interstitial H near the interface of nitrided SiO2 on Si(110), Δz = 9.4 Å into Si from interface 1, 2 Si bonded in the +1 state, 1 Si in the -1 state / hybrid DFT (HSE06) (remark: one site in one model; a metastable level; its depth differs with its charge; this method missed its lab check; includes rebonding) / vertical level above valence band of Si (charge -1 to 0): 0.32 eV / relaxation energy after the vertical transition (charge -1 to 0): 0.37 eV / mass-weighted displacement ΔQ between the charge states (0/-1): 5.4 amu^½ Å